DFT results

formula	space group	case	functional	cleaving energy [J m-2]
4H-SnSe2	-	2D sheet, 5 layers	PET-MAD-S 1.6+D3(BJ) (machine-learned potential)	0.3
Nb2PdS6	C2/m	2D sheet, 1 layer	vdW-DF-cx	0.4